First-principles data

ZrTiSe4 (P2/m) by vdW-DF-cx → calculated bandgap energy 0.00 eV
Ti4PdS8 (I-4m2, No. 119), (001) surface, film 9.9 angstroms in thickness by vdW-DF → calculated bandgap energy 0.00 eV
ScVFe2 (P4/mmm, No. 123) by HSE06 → calculated bandgap energy 0.00 eV
YNiGe2 (Cmcm, No. 63), (001) surface, film 6.2 angstroms in thickness by HSE06 → calculated bandgap energy 0.00 eV